DFT results

Cs5Ni2B3O10 in P2 by r2SCAN+U -> mass per unit volume 3.62 g/cm³, energy relative to competing phases 127 meV atom⁻¹
tetragonal FeOs2O6 in P42/mnm, no. 136 by r2SCAN+U -> enthalpy of formation -1.34 eV/atom